r²SCAN+rVV10 run on In₂Ta₂O₂BrCl₇ (P1, triclinic) finished: calculated density = 4.709 g/cm³, mean nearest-neighbour distance = 2.360 Å, unit-cell parameter a = 6.457 Å, lattice parameter b = 7.740 Å, unit-cell edge length c = 8.229 Å, average first-shell bond length around the In site = 3.299 Å
PBEsol run on ZnHg₂CdS₄ (P3m1, trigonal) finished: cell volume per atom = 24 A^3/atom